rhombohedral thallium uranium hafnium oxide (Tl₂U₃HfO₁₂) in R3̄m
functional: r²SCAN
average QTAIM charge of Tl: 0.84 e
average QTAIM charge of U: 3.04 e
average QTAIM charge of Hf: 2.77 e
average QTAIM charge of O: -1.13 e

monoclinic MgCo₂(PO₄)₂ in C2/c
functional: r2SCAN+U
average QTAIM charge of Mg: 1.79 e
average QTAIM charge of Co: 1.44 e
average QTAIM charge of P: 3.88 e
average QTAIM charge of O: -1.56 e

tetragonal intermetallic Nb₆NiCu in I4/mmm
functional: r²SCAN
average QTAIM charge of Nb: 0.31 e
average QTAIM charge of Ni: -1.01 e
average QTAIM charge of Cu: -0.82 e

ThCr2Si2-type BaCo₂As₂
functional: r²SCAN
average QTAIM charge of Ba: 1.30 e
average QTAIM charge of Co: 0.14 e
average QTAIM charge of As: -0.79 e